Calculated properties

HISS predicts that a near-interface As vacancy at Al2O3 on cation-terminated In0.5Ga0.5As(001) (interface 2: lower cation-terminated In0.5Ga0.5As(001) against Al2O3, depth in In0.5Ga0.5As: 7.9 Å, nearest neighbors of site: 2 Ga + 2 In) (remark: one site in one model; a metastable level in HSE06; the same calculation in HSE06 missed its lab check) has an ε(+3/+2) − E_VBM, In0.5Ga0.5As of 0.13 eV.